DFT results

According to HISS, the As_2O≡Ga• defect near the interface of Al₂O₃ on cation-ended In₀.₅Ga₀.₅As(001) (0.5 Å into the In0.5Ga0.5As from interface 2, the lower cation-terminated (001) face of In0.5Ga0.5As against Al2O3, total charge 0, reaction: among the atoms of Ga-H + H′2, a step that breaks In-H and H-H and forms Ga-H, In-O and H-H) (remark: one path at one site in one model; the reactants have a lower arrangement; not checked against measurements) has an energy of the initial state with respect to a lone neutral passivated site and a free H₂ molecule of 0.85 eV.

According to RPBE, a near-interface Ga dangling bond with three N back-bonds at Al₂SiO₅/GaN(0001) (0.9 Å into the GaN from interface 1, the Ga face, (0001), of GaN against Al2SiO5, total charge 0, reaction: Ga-H + H′2 → Ga-H′ + HH′) (remark: one path at one site in one model; not checked against measurements) has an energy of the initial state with respect to a lone neutral passivated site and a free H₂ molecule of 1.33 eV, a transition-state energy relative to the isolated neutral passivated site and gas-phase H₂ of 2.26 eV and a relative energy of the final state (zero = neutral passivated site alone + H₂ gas) of 1.62 eV.

At the HISS level, a non-bridging O bonded to one Hf near the a-HfO₂/1L MoS₂ interface (1.4 Å into the amorphous HfO2 from interface 1, total charge 0, reaction: O-H + H′2 → O-H′ + HH′) (remark: one path at one site in one model; not checked against measurements) shows an energy of the initial state with respect to a lone neutral passivated site and a free H₂ molecule of 0.38 eV and a relative energy of the final state (zero = neutral passivated site alone + H₂ gas) of 0.38 eV.

According to HISS, a near-interface N dangling bond with three Ga back bonds for SiO₂ on polar-oriented GaN (0.8 Å into the GaN from interface 2, the N face, (000-1), of GaN against SiO2, total charge 0, reaction: N-H + H′2 → N-H′ + HH′) (remark: one path at one site in one model; not checked against measurements) has an energy of the initial state with respect to a lone neutral passivated site and a free H₂ molecule of -0.01 eV, a transition-state energy relative to the isolated neutral passivated site and gas-phase H₂ of 2.45 eV and a relative energy of the final state (zero = neutral passivated site alone + H₂ gas) of -0.01 eV.

At the r²SCAN level, a silicon dangling bond with three carbon back bonds near the interface between SiO₂ and the polar surfaces of 4H-SiC (0.8 Å into the 4H-SiC from interface 1, the Si face, (0001), of 4H-SiC against SiO2, total charge 0, reaction: Si-H + H′2 → Si-H′ + HH′) (remark: one path at one site in one model; an end point may not be fully relaxed; the reactants have a lower arrangement; the same calculation in HSE06 missed its lab check) shows an energy of the initial state with respect to a lone neutral passivated site and a free H₂ molecule of 0.13 eV.

At the r²SCAN level, an N dangling bond (backed by two Ga and one Al) near the interface of SiO2 on the polar faces of Al0.25Ga0.75N (0.8 Å into the Al0.25Ga0.75N from interface 2, the N face, (000-1), of Al0.25Ga0.75N against SiO2, total charge 0, reaction: N-H + H′2 → N-H′ + HH′) (remark: one path at one site in one model; not checked against measurements) shows an energy of the initial state with respect to a lone neutral passivated site and a free H₂ molecule of -0.03 eV, a transition-state energy relative to the isolated neutral passivated site and gas-phase H₂ of 2.14 eV and a relative energy of the final state (zero = neutral passivated site alone + H₂ gas) of -0.03 eV.